gas-phase dissociative ionization e⁻ + Co(C2Me2)(CO)2(NO) → Co(C2Me2)(CO)2 + NO⁺ + 2 e⁻, C2Me2: 2-butyne; PBE0-D3(BJ)//ωB97X-D3(BJ) (remark: not checked against measurements); thermochemical threshold energy at 0 K 10.60 eV
gas-phase ion-pair formation e⁻ + Mo(NtBu)(NMe2)2 → Mo(NtBu)(NMe2)⁻ + NMe2⁺ (rearranged) + e⁻; PBE0-D3(BJ)//ωB97X-D3(BJ) (remark: not checked against measurements; a ground state's spin is unsure); thermochemical threshold energy at 0 K 8.18 eV
gas-phase dissociative ionization e⁻ + WCl5(NMe3) → WCl5⁺ + NMe3 + 2 e⁻; r²SCAN-D4//ωB97X-D3(BJ) (remark: not checked against measurements); thermochemical threshold energy at 0 K 9.33 eV
gas-phase ion-pair formation e⁻ + RuH(iPr-amd)(CO)2 → RuH(iPr-amd)(CO)⁻ + CO⁺ + e⁻, iPr-amd: N,N'-diisopropylacetamidinato; PBE0-D3(BJ)//ωB97X-D3(BJ) (remark: not checked against measurements); thermochemical threshold energy at 0 K 14.96 eV
gas-phase ion-pair formation e⁻ + PtHMe(cod) → PtMe(cod)⁺ + H⁻ + e⁻, cod: 1,5-cyclooctadiene; r²SCAN-D4//ωB97X-D3(BJ) (remark: not checked against measurements); thermochemical threshold energy at 0 K 8.69 eV
gas-phase dissociative ionization e⁻ + CrO2H(NMe2) → Cr(O)H(NMe2) + O⁺ + 2 e⁻; B2GP-PLYP-D3(BJ)//ωB97X-D3(BJ) (remark: not checked against measurements; the double hybrid and the other functionals disagree; spin-contaminated); thermochemical threshold energy at 0 K 20.45 eV
gas-phase dissociative ionization e⁻ + GaPhCl2 → GaPhCl + Cl⁺ + 2 e⁻; CCSD(T)//ωB97X-D3(BJ) (remark: not checked against measurements); thermochemical threshold energy at 0 K 17.34 eV
gas-phase dissociative electron attachment e⁻ + CrCp(NH2) → Cr(NH2) + Cp⁻; PBE0-D3(BJ)//ωB97X-D3(BJ) (remark: not checked against measurements); thermochemical threshold energy at 0 K 1.68 eV
gas-phase dissociative electron attachment e⁻ + MgCp(vinyl) → MgCp⁻ + C2H3; B2GP-PLYP-D3(BJ)//ωB97X-D3(BJ) (remark: not checked against measurements); thermochemical threshold energy at 0 K 2.14 eV
gas-phase dissociative electron attachment e⁻ + Mg(OH)(dmap) → Mg(dmap)⁻ + OH, dmap: 1-dimethylamino-2-propoxo; PBE0-D3(BJ)//ωB97X-D3(BJ) (remark: not checked against measurements); thermochemical threshold energy at 0 K 4.03 eV
the gas-phase dissociative ionization e⁻ + Co(EtCp)(OH) → Co(EtCp)⁺ + OH + 2 e⁻; r²SCAN-D4//ωB97X-D3(BJ) (remark: not checked against measurements); thermochemical threshold energy at 0 K 10.72 eV
gas-phase dissociative ionization e⁻ + Co(CO)(NO)(PMe3) → Co(CO)(NO)⁺ + PMe3 + 2 e⁻; ωB97M-V//ωB97X-D3(BJ) (remark: not checked against measurements; spin-contaminated); thermochemical threshold energy at 0 K 8.73 eV